Simulation summary

When the recoil ejection of S from the surface of clean Mo(100) surface after addition of 15.2 S/nm² (PKA: outermost S with 3 S–Mo bonds to the surface, E_PKA = 6.365 eV, direction: outward normal, cell: 0.79 nm², temperature: 0 K, one trajectory) is calculated with r²SCAN molecular dynamics, the greatest force pulling the S back is 4.19 eV/Å, the rise of the S at the greatest force is 0.70 Å, the angle of its flight from the normal (as the S comes clear) is 29 degrees, the kinetic energy of its lateral motion (as the S comes clear) is 0.10 eV, the kinetic energy of the slab (as the S comes clear) is 0.16 eV and the largest displacement in the slab (as the S comes clear) is 0.16 Å.